DFT results

With HSE06, we obtain for KN3 (R-3m) a calculated band gap of 5.42 eV. Calculations on K2LiScSb2 (Ibam) with r2SCAN yield a total magnetic moment per atom of 0.00 μ_B/atom.